{"compound": "W2O4(PO4)", "space_group": "P212121", "method": "r2SCAN+rVV10", "G [GPa]": 78, "E-modulus [GPa]": 173}